Computed values

| formula | case | theory | remark | E_vac − E_CBM(bulk) averaged over both faces [eV] |
|---|---|---|---|---|
| T-phase (P42/nmc) ZrO2 (112) film with 8 layers of metal ions and vacuum on both sides | indexed on a 3.6 × 3.6 × 5.2 Å cell, with 3 × (O replaced by NH) on each face per 37 Å² cell | r²SCAN+rVV10 | not checked against measurements; sensitive to the arrangement of H; the k-mesh can miss a band edge | 0.99 |